compound	symmetry	case	method	result
monoclinic Ag2SnSb	No. 12	-	r²SCAN	imaginary part of the interband dielectric function at 0.5 eV 87; imaginary part of the interband dielectric function at 0.75 eV 61; imaginary part of the interband dielectric function at 1 eV 44; imaginary part of the interband dielectric function at 1.25 eV 35; imaginary part of the interband dielectric function at 1.5 eV 28; imaginary part of the interband dielectric function at 2 eV 23
monoclinic Na2Tl2PtO6	No. 12	-	r²SCAN	calculated minimum direct band gap 1.62 eV; calculated Eg^SOC 1.30 eV
monoclinic KAgBiCl6	No. 5	-	HSE	magnitude of the largest Ag magnetic moment within atomic spheres 0.43 μB; magnitude of the largest Cl magnetic moment within atomic spheres 0.13 μB
tetragonal YSc3Ga4	No. 123	-	r²SCAN	shear modulus 34.7 GPa; Young's modulus E 90.9 GPa; transverse contraction ratio 0.31; density 5.31 g/cm³; hydrostatic bulk modulus 78.8 GPa; universal elastic anisotropy index 4.2
orthorhombic Ti5Ir6In	No. 65	-	r²SCAN	lightness (L*) 79; CIE a* -1; CIE b* -1; C* (CIELAB color) 2
monoclinic InCr2F6	No. 5	-	r2SCAN+U	shear modulus 11.6 GPa; Young's modulus E 31.1 GPa; transverse contraction ratio 0.34; density 3.69 g/cm³; hydrostatic bulk modulus 29.6 GPa; universal elastic anisotropy index 0.82
monoclinic CsGaBr3	No. 14	-	HSE	calculated VBM–CBM gap 4.29 eV
Cu3SiSe4	I-42m	-	r²SCAN	bulk resistivity times mean free path along the axis where the product is largest 24.7 ×10⁻¹⁶ Ω m²
tetragonal Fe2CoAlC	No. 123	-	r²SCAN	unscreened free-carrier plasma energy ħω_p 2.55 eV; ħω of the lowest plasmon 16.90 eV; opaque-surface solar absorptance α_sol 52 %; daylight transmittance of a 10 nm film 35 %; absorptive part ε2 of the interband dielectric function averaged from 800 to 2500 nm 26
tetragonal Ta2Co2RuIrZn2	No. 115	193Ir Mössbauer effect	r²SCAN	Ir Mössbauer shift δ (w.r.t. Ir metal) 1.18 mm/s
hexagonal Ta4AuC2S	No. 187	-	r²SCAN	lightness (L*) 79; CIE a* 1; CIE b* 7; C* (CIELAB color) 7
CoNiSb6	C2/m	-	r²SCAN	calculated VBM–CBM gap 0.00 eV
K2NaBiBr6	P21/c	-	r2SCAN+rVV10	average Bader volume of K 21.9 Å³; average Bader volume of Na 9.5 Å³; average Bader volume of Bi 21.7 Å³; average Bader volume of Br 41.8 Å³
orthorhombic ScNbP	No. 62	-	r²SCAN	reflection dip wavelength λ_dip 410 nm; reflectance at the dip minimum 42 %
orthorhombic CaPdSi2	No. 71	-	r²SCAN	number of electrons in occupied 4d states per Pd atom 9.3; normalized first moment of the occupied Pd 4d projected density of states about EF -4.18 eV; number of electrons in occupied 3p states per Si atom 3.1; normalized first moment of the occupied Si 3p projected density of states about EF -3.17 eV
rhombohedral BaSrIrGe	No. 160	-	r2SCAN+rVV10	main component Vzz of the EFG tensor at Ba -10.0 ×10²¹ V/m²; electric field gradient asymmetry η at the barium nucleus 0.00; Ba NQCC (absolute value) 57.3 MHz; frequency of the uppermost Ba NQR line 28.7 MHz; main component Vzz of the EFG tensor at Sr -1.94 ×10²¹ V/m²; electric field gradient asymmetry η at the strontium nucleus 0.00